Computed values

crystal & symmetry & case & theory & remark & result \\
\hline
otherwise clean GaAs(001)-β2(2×4) & - & reaction PH3(g) + Cl* → PH2* + HCl(g) (exchange with a surface group; the molecule's H atom bonds to the surface group's Cl atom, and the rest of the molecule stays on the surface) at a surface Ga atom at the trench's edge, a neighbouring As bears H, 2.55 nm² cell & RPBE//r²SCAN+rVV10 & not checked against measurements; a higher saddle may lie on the way; the barrier may be largely the molecule's release from another site & activation barrier from the adsorbed state 1.93 eV; ΔE‡ measured from the infinitely separated reactants 1.70 eV; E_b,rev referenced to the adsorbed products 0.45 eV \\
aluminum nitride & P6₃mc & As on N's site at the threading edge (a-type) dislocation, Burgers vector 1/3⟨11-20⟩, line along [0001], glide plane (1-100), core structure: 4 ring, one defect per 10.0 Å of line & r2SCAN & - & nearest-neighbor distance of As in bulk, q = 0 2.23 Å; q_Löwdin(As), bulk, defect charge 0 -0.50 e; defect-induced volume change upon relaxation in the bulk, charge 0 17.6 Å^3 \\
a-Ga-Zn-O (cation ratio Ga:Zn = 5:1) & - & O atom (neighbours Ga at 1.86 Å (which has 4 O), Ga at 1.92 Å (5 O), Zn at 2.09 Å (5 O), Ga at 2.20 Å (6 O)), defect-free, quenched sample 3, 1 eV broadening, energy scale calibrated to ZnO's measured peak & LAK with a full core hole on r²SCAN geometries & such values missed their lab check; a learned potential made the glass & onset energy of the oxygen K-edge NEXAFS spectrum at the 0.25 Mb level 532.67 eV; O K-edge XAS centroid (528–548 eV) 538.97 eV; O K-edge XAS peak position (1st of 4 peaks) 535.0 eV; E_peak (O K-edge XAS, 2nd of 4 peaks) 538.5 eV; oxygen K-edge NEXAFS peak position (3rd peak out of 4) 539.8 eV; O K-edge XAS peak position (4th of 4 peaks) 547.0 eV \\
copper & Fm3̄m & Ti-F pair (Ti on Cu's site and F on Cu's site), 108-site supercell & r2SCAN & not checked against measurements; only an order of magnitude, with no vibrational entropy & equilibrium log₁₀[c_pair/(c_1 c_2)] in dilute solution at 100 °C (c_1 and c_2 for unpaired atoms, all concentrations per host atom) 10.8; equilibrium log₁₀[c_pair/(c_1 c_2)] in dilute solution at 400 °C (c_1 and c_2 for unpaired atoms, all concentrations per host atom) 6.0 \\
zb-AlN:Li,Ta with Li on 8.33% and Ta on 8.33% of cation sites & - & stress-free, one quasi-random Al40Li4Ta4N48 cell & PBEsol & not checked against measurements & ΔE vs. wurtzite (B4) 12.1 meV per formula unit \\
one Nb atom on free-standing monolayer 1H-MoS2 with Nb in place of one Mo & - & - & r²SCAN+rVV10 & not checked against measurements; a trap on the path costs more to leave; assumes that the spin changes freely & trans-sheet penetration energy barrier measured from the as-landed position 2.72 eV \\
InGaZnO₄ (amorphous, low density, 4.75 g/cm³) & - & O atom (neighbours Ga at 1.82 Å (which has 4 O), In at 2.11 Å (5 O), In at 2.11 Å (5 O)), defect-free, quenched sample 5, 1 eV broadening, energy scale calibrated to ZnO's measured peak & LAK with a full core hole on r²SCAN geometries & not checked against measurements; a learned potential made the glass & O K-edge σ_abs at peak 1 of 4 1.01 Mb; X-ray absorption cross-section σ at the 2nd of 4 O K-edge peaks 0.75 Mb; oxygen K-edge X-ray absorption cross section at peak 3 of 4 0.48 Mb; cross section at the 4th of 4 maxima in the O K-edge XANES 0.38 Mb \\
the aqueous reaction HOCl + SiH2(OH)(SiH3) → HCl + SiH2(OH)(OSiH3) & - & undissociated molecules at 1 mol/L in pure water, no explicit solvent & r²SCAN-D4/SMD//B3LYP-D4 & checked against only a few measurements & Δ_rG(25 °C) -443.8 kJ/mol \\
oxidation of the Si–Si bond in the silicon cluster model SiF₃-SiH(SiH₃)₂ by HO₂⁻ in aqueous solution & - & 3 further explicit waters, etchant at 1 mol/L, multistep oxidation & PBE0-D3(BJ)/SMD//B3LYP-D4 & this method missed its lab check; another path, with a much lower barrier, may be taken instead & Gibbs energy of activation at 25 °C taken as the largest increase from the reactants or any preceding minimum 26.0 kJ/mol; log10 of the reaction rate per bond in 1/s from the Eyring equation at 25 °C with 1 M etchant 8.2 \\
a-InGaZnO (In:Ga:Zn = 2:1:2) & - & O atom (bonded to 1 In and 2 Zn; 3.88 Å from the defect) at an O vacancy holding two H (charge 0; as two H on metals; the missing O was bonded to 2 In and 1 Zn; nearest metals Zn at 2.0 Å, In at 2.1 Å, Zn at 2.9 Å, In at 3.1 Å and Zn at 3.4 Å) & r2SCAN & such values missed their lab check; a learned potential made the glass; includes a lasting rearrangement of the glass & ¹⁷O quadrupolar coupling constant C_Q 4.60 MHz; EFG asymmetry parameter η 0.79 \\
a-InGaZnO (In:Ga:Zn = 2:3:1) & - & Ga atom (bonded to 4 O; 2.79 Å from the defect) at interstitial H (charge -1; as a hydroxyl; nearest metals Ga at 2.4 Å, Ga at 2.8 Å, Zn at 2.8 Å, In at 2.9 Å and In at 3.1 Å) & HSE06 on r²SCAN geometries & such values missed their lab check; a learned potential made the glass; it may ionize in a larger cell; metals trap two of the electrons, and in HSE06 such forms are almost never as stable as charge +1; includes a lasting rearrangement of the glass; the sign means little, as η is near 1 & ⁷¹Ga NMR quadrupolar coupling parameter C_Q 17.3 MHz \\
a-In-Ga-O (cation ratio In:Ga = 1:2) & - & Ga atom (bonded to 5 O; 2.89 Å from the defect) at interstitial H (charge +1; as a hydroxyl; nearest metals Ga at 2.5 Å, Ga at 2.6 Å, Ga at 2.8 Å, Ga at 2.9 Å and In at 3.1 Å) & r2SCAN & not checked against measurements; a learned potential made the glass; includes a lasting rearrangement of the glass; without the cell's charged background, about 0.2 eV higher per unit of positive charge; with the core hole its sign may differ & initial-state gallium 1s core-electron binding energy minus its mean value in the film without defects 0.33 eV; Ga 1s binding energy shift in the initial-state approximation, relative to the same atom without the defect 0.30 eV \\
alpha-aluminum oxide & R3̄c & Ge_Al–Hf_Al complex, charge +1, spin 1/2, about C3 symmetry, nucleus: Hf with 6 O at 2.03 to 2.06 Å, part of the defect, 2.78 Å from the atom with the most spin & DD-PBE0 on HSE06 geometries & this charge is never the stable one & N↑ − N↓ in the atom's Voronoi cell 0.021 electrons \\
P21/c-phase HfO₂ doped with strontium (3.12% of cations), with oxygen vacancies on 1.56% of oxygen sites for charge compensation and on another 1.56% without compensation & - & stress-free, one quasi-random Hf31SrO62 cell & r²SCAN+rVV10 & - & effective coordination number of Sr 5.1; average length of bonds to Sr 2.445 Å; effective coordination number of Hf 6.5; average length of bonds to Hf 2.122 Å; effective coordination number of O 3.4; average length of bonds to O 2.125 Å \\
Al₇BN₈ & Cm & Ce_B, an ordered alloy & DD-RSH-CAM & less sure for a partly filled d or f shell; not checked against measurements & (0/+) thermodynamic transition level above the valence band edge 2.78 eV; (0/+) thermodynamic transition level below the conduction band edge 3.12 eV \\
a-InGaZnO (In:Ga:Zn = 3:2:1) & - & Ga atom (bonded to 4 O; 2.37 Å from the defect) at an O vacancy holding two H (charge +2; as one H on metal and a hydroxyl; the missing O was bonded to 2 In and 1 Ga; nearest metals In at 2.0 Å, In at 2.1 Å, Ga at 2.8 Å, Ga at 3.0 Å and Ga at 3.4 Å) & LAK on r²SCAN geometries & such values missed their lab check; a learned potential made the glass & ⁷¹Ga NMR quadrupolar coupling parameter C_Q -22.3 MHz \\
gas-phase dissociative electron attachment e⁻ + AsH(OiPr)2 → As(OiPr)2 + H⁻ & - & - & B2GP-PLYP-D3(BJ)//ωB97X-D3(BJ) & not checked against measurements & E_th (thermochemical, 0 K) 2.31 eV \\
initially bare Si0.5Ge0.5(100), with buckled dimers (p(2×2)), after adsorbing 0.8 O per nm² & - & 1.23 nm² cell & r²SCAN+rVV10 & a rebuilt layer, which a real surface needn't reach; one random arrangement of the alloy & mean net atomic charge (Bader) of added O with 2 Si neighbors -1.69 e; mean O-Si bond length for added O bonded to 2 Si 1.652 Å \\
a-In-Zn-O (cation ratio In:Zn = 1:5) & - & O atom (bonded to 1 In and 3 Zn; to 2 In and 2 Zn without the defect; 2.79 Å from the defect) at an O vacancy with one H 4.0 Å away (charge -1; as H on metal; the missing O was bonded to 4 Zn; the metals nearest to the vacant site are In at 1.9 Å, Zn at 2.0 Å, Zn at 2.0 Å, Zn at 2.0 Å and In at 3.2 Å) & HSE06 on r²SCAN geometries & such values missed their lab check; a learned potential made the glass; it may ionize in a larger cell; metals trap two of the electrons, and in HSE06 such forms are almost never as stable as charge +1 & ¹⁷O quadrupolar coupling constant C_Q -2.88 MHz \\
4H-silicon carbide & - & defect pair of a vanadium atom occupying a Si lattice site and a F interstitial defect, 4H polytype, charge -2, spin 1, on the hexagonal site of Si, about Cs symmetry, nucleus: Si with 1 F at 1.86 Å and 4 C at 1.88 to 1.95 Å, 3.08 Å from the atom with the most spin, mean of 2 alike & HSE06 & the isotropic part lacks core polarization & A_iso(²⁹Si) -15.9 MHz; ²⁹Si anisotropic HFCC A_aniso (A∥ = A_iso + 2A_aniso) -1.13 MHz \\
a parallel bilayer of MgBr2 on HfSe2 in AbC AbC stacking & - & sites lettered from the bottom, anions in capitals, strained to a common lattice & HSE06-D3(BJ) on r²SCAN+rVV10 geometries & not checked against measurements & electrostatic potential difference (vacuum above minus vacuum below) 87.2 mV \\
V_Si near the SiO₂/Si(111) interface & - & 1.5 Å into the Si from interface 2, at a site bonded to 4 Si & HISS & one site in one model; one charge is only metastable; the defect moves or rebonds away from this site; the same calculation in HSE06 missed its lab check & thermodynamic transition level ε(+2/+1) relative to the Si valence band maximum -0.32 eV \\
triniobium aluminide & Pm3̄n & free-standing 0.98 nm thick (100) film, 7 atomic layers, both faces Al/Nb-terminated, 300 K, current along the more conductive in-plane <100> axis & PBEsol on rescaled r²SCAN geometries & not checked against measurements; functionals differ widely on its moments & ballistic-limit G/W 6.34 G₀/nm; specific ballistic conductance G_b/A 0.508 ×10¹⁵ S/m²; ballistic conductance per unit area normalised by its bulk value 0.525; fraction of bulk conductivity at the same constant scattering time 0.353 \\
otherwise hydrogen-covered silicon (110) face & - & band of the bend of SiH bonded to three Si (6 modes per cell) beside the reacting site before the step SiHCl3(g) → SiCl3* + H* (at two bonded surface atoms (bare Si and bare Si)), 1.3 nm² cell & r²SCAN+rVV10 & not checked against measurements & IR intensity per cell from the dynamic dipole normal to the surface 3.7 km/mol \\
adlayer of Cp on Al/Cu-terminated η2-CuAl(001) (axes b < c < a) & - & 1.48 nm² cell & optB88-vdW//rev-vdW-DF2 & not checked against measurements & average formation energy per adsorbate at a coverage of 0.7 nm⁻², relative to gas-phase CH₄ and H₂ 4.69 eV; average formation energy per adsorbate at a coverage of 1.4 nm⁻², relative to gas-phase CH₄ and H₂ 4.75 eV; average formation energy per adsorbate at a coverage of 2.0 nm⁻², relative to gas-phase CH₄ and H₂ 4.76 eV; average formation energy per adsorbate at a coverage of 2.7 nm⁻², relative to gas-phase CH₄ and H₂ 4.78 eV; average formation energy per adsorbate at a coverage of 3.4 nm⁻², relative to gas-phase CH₄ and H₂ 5.03 eV; average formation energy per adsorbate at a coverage of 4.1 nm⁻², relative to gas-phase CH₄ and H₂ 5.16 eV \\
amorphous Ga-Zn oxide (Ga:Zn = 1:1) & - & O atom (neighbours Ga at 1.80 Å (which has 4 O), Zn at 1.88 Å (4 O), Zn at 2.03 Å (4 O)), defect-free, quenched sample 2, 1 eV broadening, energy scale calibrated to ZnO's measured peak & LAK with a full core hole on r²SCAN geometries & such values missed their lab check; a learned potential made the glass & onset energy of the oxygen K-edge NEXAFS spectrum at the 0.25 Mb level 532.03 eV; O K-edge XAS centroid (528–548 eV) 538.57 eV; O K-edge XAS peak position (1st of 3 peaks) 533.6 eV; E_peak (O K-edge XAS, 2nd of 3 peaks) 537.2 eV; oxygen K-edge NEXAFS peak position (3rd peak out of 3) 544.9 eV \\
additional N atom in a-Ti₃₇Al₂₇C₃₆ & - & in one cell, at the most stable site, with nearby atoms Al 2.06, Ti 2.06, Ti 2.09, Ti 2.09, Ti 2.10, Ti 2.14 Å away, without zero-point energy & RPBE on rescaled r²SCAN geometries & not checked against measurements; a most stable site has a host atom moved to another place, and a lower one may have been missed; a learned potential made the glass & dissolution energy per atom from gaseous N₂ at the most stable site -1.48 eV \\
an N vacancy near the interface of Si3N4 on the polar faces of GaN & - & 1.4 Å into the GaN from interface 1, the Ga face, (0001), of GaN against Si3N4 & HSE06 & one site in one model; a metastable level; this method missed its lab check & trap energy E_T − E_V for the +3/+2 transition, with respect to the GaN valence band 0.53 eV; trap energy E_T − E_V for the +2/+1 transition, with respect to the GaN valence band 0.36 eV; trap energy E_T − E_V for the +1/0 transition, with respect to the GaN valence band 3.02 eV \\
W diffusion along the Σ11 (332)[1-10] symmetric tilt grain boundary in bcc Mo & - & - & PBEsol & the same calculation in r2SCAN missed its lab check & migration energy of the W–vacancy pair on Mo sites along [11̄0] 1.56 eV; migration energy of the W–vacancy pair on Mo sites along [113̄] 1.12 eV; migration activation energy E_m of interstitial(cy) W parallel to [11̄0] 1.09 eV; migration activation energy E_m of interstitial(cy) W parallel to [113̄] 0.86 eV \\
1T-PtSe₂ monolayer, free-standing, with adjacent upper-face and lower-face Se vacancies at minimum separation and one Cd atom & - & - & RPBE on r²SCAN+rVV10 geometries & the same calculation in r2SCAN+rVV10 missed its lab check & adsorption energy at the most stable site, relative to the isolated atom (positive = bound) 0.41 eV; penetration transition-state energy vs. free atom 0.63 eV; energy at the most stable site relative to an adatom on the pristine sheet -0.81 eV; saddle-point energy for permeation through the sheet, relative to an adatom on the pristine sheet 0.23 eV \\
gas-phase abstraction SiH(N(CH3)2)3 + OH → SiH(N(CH2)(CH3))(N(CH3)2)2 + H2O & - & - & ωB97X-D3(BJ) & - & O-H bond length in the second product (bond formed by the reaction) 0.96 Å; Mayer bond index for the O-H bond formed in the second product 1.00; net charge on O in the second product from Hirshfeld population analysis -0.33 e \\
Cr adatom on Hf(0001) & - & - & r²SCAN+rVV10 & this method missed its lab check on metal adatoms; the slab's magnetism may be an artefact & adsorption energy referenced to the isolated gas-phase atom (negative if bound) -3.059 eV \\